Simulation summary

[MACE-MPA-0 (machine-learned potential)] PdAuBi8 in C222: shear modulus (Hill average) = 8.81 GPa, Young's modulus (Hill average) = 25.07 GPa, highest zone-centre vibration of the computed cell = 104.8 cm⁻¹, Poisson's ratio (Hill average) = 0.423, longitudinal speed of sound in a polycrystal = 2.437 km/s, transverse speed of sound in a polycrystal = 0.892 km/s